CoMn2F6 in Pnnm was studied in r²SCAN+U, where its magnetization M equals 0.0 μ_B/atom.
NiTi₂S₄ in C2/m was studied in DFT-PBE, where its magnetization M equals 0.0 μ_B/atom.
Within r²SCAN+rVV10, CsCuCdTe₂ in Cmme is found to have a magnetization M of 0.0 μ_B/atom.
CeRuGa in C2/m was studied in DFT (r2SCAN), where its magnetization M equals 0.0 μ_B/atom.
Within r²SCAN+U, CsNiI3 in Pm-3m is found to have a magnetization M of 0.0 μ_B/atom.
ZnSn(BO₃)₂ in R3̄ was studied in hybrid DFT (HSE06), where its magnetization M equals 0.0 μ_B/atom.
Within r²SCAN+rVV10, tantalum oxide trifluoride (TaOF₃) in P2₁ is found to have a magnetization M of 0.0 μ_B/atom.
BeB5P3 in P-42m was studied in DFT-PBE, where its magnetization M equals 0.0 μ_B/atom.
K₂AgRhF₆ in Cc was studied in DFT (r2SCAN), where its magnetization M equals 0.0 μ_B/atom.
TiTaSb in I4/mmm was studied in DFT-PBE, where its magnetization M equals 0.0 μ_B/atom.
Within DFT (r2SCAN), NaCa₂Ru₃O₉ in P3̄c1 (remark: the magnetic order is undecided) is found to have a magnetization M of 0.5 μ_B/atom.
BaSe₇O₁₅ in Pm was studied in r²SCAN+rVV10, where its magnetization M equals 0.0 μ_B/atom.
Within r²SCAN+U, MgNi₂(BO₃)₂ in P2/m is found to have a magnetization M of 0.0 μ_B/atom.
TbMn2Ge2 in I4/mmm was studied in DFT-PBE (remark: 4f moments left out), where its magnetization M equals 0.0 μ_B/atom.
Within DFT (r2SCAN), LiNiAs in P6₃/mmc is found to have a magnetization M of 0.0 μ_B/atom.
Within DFT-PBE, RbNpO4 in Amm2 is found to have a magnetization M of 0.0 μ_B/atom.